tetragonal scheelite lutetium orthoniobate; r2SCAN+rVV10; heat of formation: -3.49 eV per atom
Na₃Ca₃AsSb₂ [P6̄2m]; r2SCAN+SOC; volume per atom: 27.4 Å³/atom
Cd₃ZnO₄ [P4̄3m], under biaxial strain of +0.5% in the (110) plane; HSE06 (remark: without LO-TO splitting); highest optical phonon frequency at Γ: 507 cm-1
TlCu₂InCl₆ [R3̄]; r2SCAN; lattice constant a: 6.671 Å; lattice constant c: 21.57 Å; density ρ: 3.949 g/cm^3; average nearest-neighbor distance ⟨dNN⟩: 2.355 Å; average distance from Cu to its 3 nearest neighbors: 2.226 Å
CdPbSTe [Pmm2]; PET-OMAD-S (machine-learned potential); lowest optical phonon frequency at Γ (imaginary shown as negative): 38.29 cm-1
TaZrVN3 [P3], on the lattice of TaNbVN3; PBEsol; phonon-limited in-plane resistivity ρab at 300 K: 38.02 μΩ·cm; c-axis resistivity due to electron-phonon scattering at 300 K: 34.12 μΩ·cm; electron-phonon coupling constant λ: 0.351; electronic MFP λe (T = 300 K): 7.043 nm
Pb₅Se₄Te [R3m]; BEEF-vdW; hole effective mass mh* harmonically averaged over directions: 0.644 m0
Sc₂LaCu [P4mm]; HSE06; lowest optical phonon frequency at Γ (imaginary shown as negative): 75.05 cm-1